Simulation summary

Formula	Symmetry	System	Theory	Net moment [μB/atom]	measured
MnFePtNi9	Amm2	-	PBE	1.0	-
Co2PdNi4	C2/m, no. 12	-	PBEsol	0.9	-
L21 MnFe2Si	-	-	LDA	0.7	saturation moment per atom 0.44 μB (L21, spontaneous magnetisation at 4.2 or 5 K)
CoFe	-	film, in (110) orientation,, t ≈ 8 Å, outermost Fe atoms replaced with Pt	PBE	1.7	-
hexagonal perovskite rubidium nickel trichloride	-	-	HSE06	0.4	-
CoNiCu	I4mm, no. 107	(110) face, film thickness 8.7 Å	PBE	0.8	-
NbMnGe4	C2/m, no. 12	(100) face, film thickness 12.6 Å	PBE	0.3	-
FeNiB	-	film, in (010) orientation,, t_film ≈ 8 Å, surface ∥ parent {100}_tet, Co replacing the outermost Fe	r2SCAN	0.8	-
VSn3S8	P-3m1, no. 164	freestanding sheet, 1-layer slab	LDA	0.1	-
Co	Fm-3m	(111) surface, 8.0 Å film	WC	1.7	-
Co2PtPd	Pmmm, no. 47	(110) face, film thickness 4.4 Å	PBE	1.2	-
strontium iron arsenide	I4/mmm, no. 139	(101) face, film thickness 3.8 Å	PBE	0.8	-
Nb2C	-	(10-10) film, about 8 Å thick, with V for the outermost Nb	RPBE	0.3	-
CoCu	P-6m2	-	vdW-DF-cx	0.8	-
Fe3Co3NiPd2	P31m	-	PBEsol	1.6	-
L12 Fe3Ni	-	-	LDA	1.3	-